Calculated properties

ScZrZnIn [Pmmm] | DFT (r2SCAN) | ρλ along the worst axis: 56.5 ×10⁻¹⁶ Ω m²
CuZnMnSnSe4 [I-4] | hybrid DFT (HSE06) | calculated Eg^dir: 0.61 eV | calculated Eg^SOC: 0.42 eV
Bi3Te2Se [P-3m1] | r2SCAN+rVV10 | stiffness matrix element C11: 75.8 GPa | stiffness matrix element C12: 21.2 GPa | stiffness matrix element C13: 22.0 GPa | stiffness matrix element C33: 33.5 GPa | stiffness matrix element C44: 20.5 GPa | stiffness matrix element C14: 11.4 GPa
Cu2Ru2La3Ge4 [Immm] | DFT (r2SCAN) | interband part of Im ε(ω) at a photon energy of 3 eV: 12 | interband part of Im ε(ω) at a photon energy of 5 eV: 9.5
Cu3P4S3I3 [Pnma] | r2SCAN+rVV10 | closest P–S contact distance: 2.09 Å | closest Cu–P contact distance: 2.17 Å | closest Cu–I contact distance: 2.59 Å
skutterudite RhP3 | DFT (r2SCAN) | EFG Vzz (Rh): -3.45 ×10²¹ V/m² | EFG asymmetry parameter η at the Rh site: 0.00 | EFG Vzz (P): -6.18 ×10²¹ V/m² | EFG asymmetry parameter η at the P site: 0.70
KSF5 [Cc] | DFT (r2SCAN) | formation energy: -2.1 eV per atom
In5Co2Zr2Hf2 [P2/m] | DFT (r2SCAN) | magnitude of CQ(Zr): 25.6 MHz | highest Zr NQR frequency: 6.78 MHz | EFG Vzz (Co): 7.59 ×10²¹ V/m² | EFG asymmetry parameter η at the Co site: 0.52 | magnitude of CQ(Co): 77.1 MHz | highest Co NQR frequency: 16.1 MHz